Formula; System; Theory; Remark; net Bader charge of the iridium atom in the ground state [e]; Bader charge on Ir in the core-hole state, including the charge of the hole [e]
bare Ir(111); "surface Ir atom (bonded to H and 9 Ir; level with the adsorbate-free surface's top heavy atom; one of 2 alike) beside reacted dicobalt hexacarbonyl tert-butylacetylene (split into C10H9Co2O4 (on Ir), 2 × CO (on Ir) and H (on Ir)), coverage 0.63 per nm²"; r2SCAN on r2SCAN+rVV10 geometries; other products may be lower; 0.00; -0.15